Simulation summary

At the DFT (r2SCAN) level, Sr3Ir4Si4 (I-43m) shows a real dielectric function ε_1(633 nm) of 2.2 and an imaginary part of the dielectric function at 633 nm of 10.
According to r²SCAN+U, CaCo3O(PO4)3 (P21/m) has a hole effective mass along b of 0.85 m₀.
According to r²SCAN shifted to the HSE06 gap, SrPtV2O8 (P-3m1) has an ordinary refractive index at 589 nm of 2.23 and an index of refraction for c-polarized light (589 nm) of 2.19.
At the DFT (r2SCAN) level, KHC3O2 (P2_1/c) shows an electric field gradient V_zz at K of 0.67 ×10²¹ V/m², a quadrupole asymmetry parameter for potassium of 0.33, a K quadrupolar coupling magnitude of 0.981 MHz, a highest K NQR frequency of 0.500 MHz, an electric field gradient V_zz at H of 2.80 ×10²¹ V/m² and a quadrupole asymmetry parameter for hydrogen of 0.11.
According to DFT (r2SCAN), In(SeO4)F (C2/m) has a density of 4.38 g cm⁻³.
At the r²SCAN+rVV10 level, C7H5I2O2Re (C2/m) shows an energy above the convex hull of 209 meV atom⁻¹, a cohesive energy per atom of 5.05 eV atom⁻¹, a density of 3.60 g cm⁻³ and a formation energy per atom including spin-orbit coupling of -0.200 eV atom⁻¹.
According to DFT (r2SCAN), Ti3NS3 (P21/m) has a volume-normalised absorption cross-section of a small spherical particle in water over 400–700 nm of 19 μm²/μm³ and a volume-normalised absorption cross-section of a small spherical particle in water over 700–1350 nm of 5.7 μm²/μm³.
At the DFT (r2SCAN) level, AuBaSnZn2 (I4mm) shows an interband ε_2 at 3 eV of 12 and an interband ε_2 at 5 eV of 5.5.
According to r²SCAN+U, Bi2MoO8Sb (Cmmm) has a bulk-to-shear modulus ratio of 2.63, a longitudinal wave velocity of 5.59 km/s, a speed of sound (transverse waves) of 2.81 km/s, an average speed of sound of 3.15 km/s, a Debye temperature θ_D of 388 K and a lower limit of lattice thermal conductivity of 1.1 W/m-K.
According to DFT (r2SCAN), Nb3SnTi4 (P4/mmm) has a net magnetic moment μ of 0.00 μB/atom.
At the r²SCAN+rVV10 level, BaCuSbSe3 (P2_1/m) shows a 44 component of the elastic stiffness tensor in Voigt notation of 22.4 GPa, a 55 component of the elastic stiffness tensor in Voigt notation of 20.8 GPa, a 66 component of the elastic stiffness tensor in Voigt notation of 41.6 GPa, a 15 component of the elastic stiffness tensor in Voigt notation of -3.9 GPa, a 25 component of the elastic stiffness tensor in Voigt notation of -2.5 GPa and a 35 component of the elastic stiffness tensor in Voigt notation of 0.5 GPa.
At the DFT (r2SCAN) level, FeSi-type RuSi (P213) shows an average net Bader charge per Ru atom of -0.78 e and an average net Bader charge per Si atom of 0.78 e.
At the DFT (r2SCAN) level, Pt5Sc4Ti (P4/mmm) shows a DOS at E_F with SOC of 0.73 per eV per atom and a cohesive energy per atom with spin-orbit coupling (SOC) of 5.83 eV atom⁻¹.
According to DFT (r2SCAN), Cu4Ga2ScZn (R-3m) has a reflectivity at 450 nm of 51 %, a reflectivity at 550 nm of 49 %, a reflectivity at 633 nm of 57 % and a reflectivity at 650 nm of 60 %.
At the DFT (r2SCAN) level, samarium hydroxide sulfate (P2_1/c) (remark: 4f levels left out) shows an energy above the convex hull of 0.0 meV atom⁻¹ and a density of 4.91 g cm⁻³.
According to DFT (r2SCAN), PdRhSn6 (C2/m) has a volume-normalised absorption cross-section of a small spherical particle in water over 400–700 nm of 14 μm²/μm³ and a volume-normalised absorption cross-section of a small spherical particle in water over 700–1350 nm of 3.2 μm²/μm³.
At the DFT (r2SCAN) level, InSn2 (C2/m) shows a volume-normalised absorption cross-section of a small spherical particle in water over 400–700 nm of 3.9 μm²/μm³ and a volume-normalised absorption cross-section of a small spherical particle in water over 700–1350 nm of 1.3 μm²/μm³.
At the DFT (r2SCAN) level, Fe3Rh4Zn (Pmmm) shows a reflectivity at 450 nm of 60 %, a reflectivity at 550 nm of 58 %, a reflectivity at 633 nm of 58 % and a reflectivity at 650 nm of 59 %.
According to DFT (r2SCAN), ScY3Zn4 (R-3m) has a reflectivity at 450 nm of 47 %, a reflectivity at 550 nm of 48 %, a reflectivity at 633 nm of 50 % and a reflectivity at 650 nm of 50 %.
At the DFT (r2SCAN) level, Ag17Sr2 (R-3m) shows a V/N of 20.0 Å³ per atom.
At the r²SCAN+rVV10 level, C10H12N2O2 (P-1) shows an average net Bader charge per C atom of 0.30 e, an average net Bader charge per H atom of 0.10 e, an average net Bader charge per O atom of -1.21 e and an average net Bader charge per N atom of -0.84 e.
According to r²SCAN + spin-orbit coupling, phosphorus pentasulfide (P-1) has a VB spin splitting of 0.00 meV, a valence-band spin-splitting constant of 0.00 eV Å, a conduction-band spin splitting Δ_c of 0.00 meV and a k-linear conduction-band spin-splitting coefficient of 0.00 eV Å.
At the DFT (r2SCAN) level, Ni5Pt7 (Pmmm) shows a nearest-neighbour Ni–Ni distance of 2.38 angstrom, a nearest-neighbour bond length d(Ni–Pt) of 2.59 angstrom and a nearest-neighbour Pt–Pt distance of 2.63 angstrom.
At the r²SCAN+U level, BiMnNbO5 (P-1) shows an avg. spin mag. moment per Mn (own + induced) of 5 μ_B.
At the DFT (r2SCAN) level, Ir2Ni2W (C2/m) shows a computed SOC-corrected band gap of 0.00 eV.
At the r²SCAN+rVV10 level, As4Ba3Ge2 (C2/c) shows an arsenic 4s band centre (filled states only, valence band top at zero) of -9.88 eV, an As 4p orbital occupancy per atom of 4.3 and an arsenic 4p band centre (filled states only, valence band top at zero) of -1.70 eV.
At the DFT (r2SCAN) level, Co6GeMn5 (Immm) shows a 11 component of the elastic stiffness tensor in Voigt notation of 393 GPa, a 12 component of the elastic stiffness tensor in Voigt notation of 153 GPa, a 13 component of the elastic stiffness tensor in Voigt notation of 75.0 GPa, a 22 component of the elastic stiffness tensor in Voigt notation of 318 GPa, a 23 component of the elastic stiffness tensor in Voigt notation of 151 GPa and a 33 component of the elastic stiffness tensor in Voigt notation of 394 GPa.
At the DFT (r2SCAN) level, CFeTi3 (Cmcm) shows a Ti 3d orbital occupancy per atom of 2.9, a Ti 3d-band center vs. E_F (occupied states) of -1.88 eV, a Fe 3d orbital occupancy per atom of 6.8, a Fe 3d-band center vs. E_F (occupied states) of -2.19 eV, a C 2p orbital occupancy per atom of 3.4 and a C 2p-band center vs. E_F (occupied states) of -3.43 eV.
According to r²SCAN+rVV10, SbSe3Y (P2_1/m) has an electric field gradient V_zz at Y of 2.34 ×10²¹ V/m², a quadrupole asymmetry parameter for yttrium of 0.22, an electric field gradient V_zz at Sb of -9.81 ×10²¹ V/m², a quadrupole asymmetry parameter for antimony of 0.00, a Sb quadrupolar coupling magnitude of 129 MHz and a highest Sb NQR frequency of 38.7 MHz.
At the DFT (r2SCAN) level, AgCaO12P3Ti (R3c) shows an O 2p orbital occupancy per atom of 5.0 and an oxygen 2p band centre (filled states only, valence band top at zero) of -3.43 eV.
According to DFT (r2SCAN), Au4Ba3Zn2 (C2/m) has an average net Bader charge per Ba atom of 1.31 e, an average net Bader charge per Au atom of -0.98 e and an average net Bader charge per Zn atom of -0.01 e.
At the DFT (r2SCAN) level, ordered Sr0.25Ca0.75Ni2 (R3m) shows an enthalpy of formation of -0.06 eV atom⁻¹.